At the LDA level, intermetallic Ta4Nb4CoRu in Cmmm, no. 65 (remark: doubtful: it includes the strain energy of another functional's geometry) shows a mixing energy relative to Ta2Nb2Ru and Ta2Nb2Co in the I4/mmm structure of 22.61 meV atom⁻¹.